Calculated properties

Ag3Zn3In (space group #176), neutral Ag vacancy (VAg), simulation box of 28 atoms by HISS -> density of states within about 0.4 eV of the Fermi level 0.226 states/eV per atom
CuAl2-type FeGe2, substitutional Pd on the Ge site (PdGe), 1 out of 16 by LDA -> density of states within about 0.4 eV of the Fermi level 0.630 states/eV per atom, spin polarisation near the Fermi level -24.98 %, net spin moment of the cell 9.383 μB, largest spin moment on one atom 1.292 μB
TiPdSi (space group #189) by AM05 -> density of states within about 0.4 eV of the Fermi level 0.646 states/eV per atom
AuCuSn2 (space group P3m1), As substituting for Sn (site 4 of 8), 1 in 24 by r2SCAN -> density of states within about 0.4 eV of the Fermi level 0.337 states/eV per atom